- isolated neutral K–Rh atom pair, head-on impact, CM-frame energies, lowest electronic state obtained: scalar-relativistic Hartree-Fock (remark: not checked against measurements) distance of closest approach (at 3 eV) 2.016 Å, distance of closest approach (at 10 eV) 1.609 Å, distance of closest approach (at 30 eV) 1.325 Å, distance of closest approach (at 100 eV) 1.036 Å, distance of closest approach (at 300 eV) 0.807 Å, distance of closest approach (at 1000 eV) 0.576 Å
- an isolated pair of neutral Te and Pb atoms, lowest electronic state found, head-on collision, by centre-of-mass energy: scalar-relativistic PBE0 (remark: not checked against measurements) distance of closest approach (at 300 eV) 1.049 Å, distance of closest approach (at 1000 eV) 0.786 Å, distance of closest approach (at 3000 eV) 0.576 Å